CuZrSnS$_4$ (Imma) by DFT-r2SCAN => modulus of elasticity in shear 32.8 GPa, Young's modulus 85.4 GPa, transverse contraction ratio 0.30, theoretical density 4.51 g/cm3, inverse volume compressibility 72.3 GPa, universal anisotropy index A^U 0.25